Calculated properties

With binary-encounter-Bethe (BEB) theory on Hartree-Fock orbitals with an ωB97M-V threshold, we obtain for gaseous MoO(OH)2 (name: dihydroxooxomolybdenum) (remark: not checked against measurements; a ground state's spin is unsure) a total electron impact ionisation cross-section at 10 eV of 0.0798 Å². Calculations on gaseous Ta(OEt)5 (name: pentaethoxotantalum) with binary-encounter-Bethe (BEB) theory on G0W0 levels//ωB97X-D3(BJ) (remark: not checked against measurements) yield a total electron impact ionisation cross-section at 10 eV of 0.0363 Å², a total electron impact ionisation cross-section at 12 eV of 1.35 Å², a total electron impact ionisation cross-section at 15 eV of 5.26 Å², a total electron impact ionisation cross-section at 20 eV of 14.7 Å², a total electron impact ionisation cross-section at 30 eV of 28.7 Å² and a total electron impact ionisation cross-section at 50 eV of 40.7 Å². With binary-encounter-Bethe (BEB) theory on G0W0 levels//ωB97X-D3(BJ), we obtain for gaseous TiHCl2 (name: dichlorohydridotitanium) (remark: not checked against measurements) a total electron impact ionisation cross-section at 10 eV of 0.0175 Å², a total electron impact ionisation cross-section at 12 eV of 0.141 Å², a total electron impact ionisation cross-section at 15 eV of 1.69 Å², a total electron impact ionisation cross-section at 20 eV of 4.44 Å², a total electron impact ionisation cross-section at 30 eV of 7.84 Å² and a total electron impact ionisation cross-section at 50 eV of 10.4 Å². Calculations on gaseous TiH3 (name: titanium trihydride) with binary-encounter-Bethe (BEB) theory on G0W0 levels//ωB97X-D3(BJ) (remark: not checked against measurements) yield a total electron impact ionisation cross-section at 10 eV of 0.0424 Å², a total electron impact ionisation cross-section at 12 eV of 0.426 Å², a total electron impact ionisation cross-section at 15 eV of 1.53 Å², a total electron impact ionisation cross-section at 20 eV of 2.97 Å², a total electron impact ionisation cross-section at 30 eV of 4.54 Å² and a total electron impact ionisation cross-section at 50 eV of 5.50 Å². With binary-encounter-Bethe (BEB) theory on G0W0 levels//ωB97X-D3(BJ), we obtain for gaseous ZrMe4 (name: tetramethylzirconium) (remark: not checked against measurements) a total electron impact ionisation cross-section at 10 eV of 0.179 Å², a total electron impact ionisation cross-section at 12 eV of 1.33 Å², a total electron impact ionisation cross-section at 15 eV of 3.70 Å², a total electron impact ionisation cross-section at 20 eV of 8.30 Å², a total electron impact ionisation cross-section at 30 eV of 14.3 Å² and a total electron impact ionisation cross-section at 50 eV of 18.6 Å². Calculations on gaseous H2NCH2CH2NH2 (name: ethylenediamine) with binary-encounter-Bethe (BEB) theory on G0W0 levels//ωB97X-D3(BJ) (remark: not checked against measurements) yield a total electron impact ionisation cross-section at 10 eV of 0.0879 Å², a total electron impact ionisation cross-section at 12 eV of 0.575 Å², a total electron impact ionisation cross-section at 15 eV of 1.61 Å², a total electron impact ionisation cross-section at 20 eV of 3.94 Å², a total electron impact ionisation cross-section at 30 eV of 7.57 Å² and a total electron impact ionisation cross-section at 50 eV of 10.7 Å². With binary-encounter-Bethe (BEB) theory on G0W0 levels//ωB97X-D3(BJ), we obtain for gaseous SbCl (name: antimony monochloride) (remark: not checked against measurements) a total electron impact ionisation cross-section at 10 eV of 0.383 Å², a total electron impact ionisation cross-section at 12 eV of 0.973 Å², a total electron impact ionisation cross-section at 15 eV of 2.53 Å², a total electron impact ionisation cross-section at 20 eV of 4.71 Å², a total electron impact ionisation cross-section at 30 eV of 7.21 Å² and a total electron impact ionisation cross-section at 50 eV of 8.59 Å². With binary-encounter-Bethe (BEB) theory on G0W0 levels//ωB97X-D3(BJ), we obtain for gaseous Nb(NtBu)Br2 (name: dibromo(tert-butylimido)niobium) (remark: not checked against measurements) a total electron impact ionisation cross-section at 10 eV of 0.222 Å², a total electron impact ionisation cross-section at 12 eV of 1.47 Å², a total electron impact ionisation cross-section at 15 eV of 5.21 Å², a total electron impact ionisation cross-section at 20 eV of 11.7 Å², a total electron impact ionisation cross-section at 30 eV of 20.1 Å² and a total electron impact ionisation cross-section at 50 eV of 26.3 Å². Calculations on gaseous GeCl2(C2H4) (name: dichloro(ethylene)germanium) with binary-encounter-Bethe (BEB) theory on G0W0 levels//ωB97X-D3(BJ) (remark: not checked against measurements) yield a total electron impact ionisation cross-section at 10 eV of 0.0498 Å², a total electron impact ionisation cross-section at 12 eV of 0.701 Å², a total electron impact ionisation cross-section at 15 eV of 2.99 Å², a total electron impact ionisation cross-section at 20 eV of 6.91 Å², a total electron impact ionisation cross-section at 30 eV of 12.2 Å² and a total electron impact ionisation cross-section at 50 eV of 15.9 Å². Calculations on gaseous NiCl (name: nickel monochloride) with binary-encounter-Bethe (BEB) theory on G0W0 levels//ωB97X-D3(BJ) (remark: not checked against measurements; an electronic state is unsure) yield a total electron impact ionisation cross-section at 10 eV of 0.0997 Å², a total electron impact ionisation cross-section at 12 eV of 0.585 Å², a total electron impact ionisation cross-section at 15 eV of 1.60 Å², a total electron impact ionisation cross-section at 20 eV of 2.99 Å², a total electron impact ionisation cross-section at 30 eV of 4.90 Å² and a total electron impact ionisation cross-section at 50 eV of 6.70 Å². With binary-encounter-Bethe (BEB) theory on G0W0 levels//ωB97X-D3(BJ), we obtain for gaseous SiH(NSi2H6) (name: (disilylamido)hydridosilicon) (remark: not checked against measurements) a total electron impact ionisation cross-section at 10 eV of 0.255 Å², a total electron impact ionisation cross-section at 12 eV of 0.898 Å², a total electron impact ionisation cross-section at 15 eV of 2.91 Å², a total electron impact ionisation cross-section at 20 eV of 6.68 Å², a total electron impact ionisation cross-section at 30 eV of 11.5 Å² and a total electron impact ionisation cross-section at 50 eV of 14.6 Å². With binary-encounter-Bethe (BEB) theory on G0W0 levels//ωB97X-D3(BJ), we obtain for gaseous Ir(CO)2 (name: dicarbonyliridium) (remark: not checked against measurements) a total electron impact ionisation cross-section at 10 eV of 0.515 Å², a total electron impact ionisation cross-section at 12 eV of 1.64 Å², a total electron impact ionisation cross-section at 15 eV of 3.13 Å², a total electron impact ionisation cross-section at 20 eV of 5.62 Å², a total electron impact ionisation cross-section at 30 eV of 9.39 Å² and a total electron impact ionisation cross-section at 50 eV of 12.4 Å².